First-principles data

Task: estimate the transition-state theory on rev-vdW-DF2//r2SCAN+rVV10 result for tricarbonyl(trimethylenemethane)ruthenium adsorbed on a full inhibitor layer of 1,3-diisopropylimidazol-2-ylidene (bound by IiPr + H* → C9H17N2*; 0.7 per nm²) on amorphous SiO$_{2}$ with 4.1 OH/nm² (1.45 nm² cell) (remark: not checked against measurements; one patch of a glass that a learned potential made; the slab has a lower form; with estimated vibrations).
Answer: Arrhenius E$_{des}$ for intact molecular desorption at 250 °C 0.49 eV, log10 of the molecular desorption rate constant in s⁻¹ at 150 °C 11.7 and log10 of the molecular desorption rate constant in s⁻¹ at 250 °C 12.8

Q: What does transition-state theory on r2SCAN+rVV10 give for bis(cyclopentadienyl)cobalt adsorbed on a full inhibitor layer of (dimethylamino)trimethylsilane (bound by SiMe3(NMe2) → SiC5H14N* + ½ H2; 1.9 per nm²), less one molecule per cell, on bare Ru(0001) surface (1.57 nm² cell) (remark: not checked against measurements; with estimated vibrations)?
A: The Arrhenius E$_{des}$ for intact molecular desorption at 250 °C is 1.69 eV, the log10 of the prefactor of molecular desorption in s⁻¹ at 250 °C is 17.8, the log10 of the molecular desorption rate constant in s⁻¹ at 150 °C is -2.3, the log10 of the molecular desorption rate constant in s⁻¹ at 250 °C is 1.6 and the log10 of the molecular desorption rate constant in s⁻¹ at 350 °C is 4.2.